Simulation summary

We ran r2SCAN+rVV10 on Cs4 Pd1 (No. 229) and found that its modulus of rigidity (G) is 2 GPa and its Young's modulus is 7 GPa.
When Hf2Al3 (Fdd2) is calculated with r2SCAN meta-GGA, the modulus of rigidity (G) is 76 GPa and the Young's modulus is 188 GPa.
When palladium(II) bromide (No. 62) is calculated with r2SCAN meta-GGA, the modulus of rigidity (G) is 4 GPa and the Young's modulus is 10 GPa.
When Al3 Mn2 (No. 213) is calculated with r2SCAN meta-GGA, the modulus of rigidity (G) is 62 GPa and the Young's modulus is 149 GPa.
We ran r2SCAN+rVV10 on CaTiSiO5 (C2/c) and found that its modulus of rigidity (G) is 73 GPa and its Young's modulus is 187 GPa.
When FGaT (No. 194) is calculated with DFT (PBEsol), the modulus of rigidity (G) is 27 GPa and the Young's modulus is 69 GPa.
We ran r2SCAN meta-GGA on Ca1 Ir8 Lu3 Sc4 (No. 221) and found that its modulus of rigidity (G) is 71 GPa and its Young's modulus is 184 GPa.
When YB (R-3m) is calculated with r2SCAN+rVV10, the modulus of rigidity (G) is 31 GPa and the Young's modulus is 83 GPa.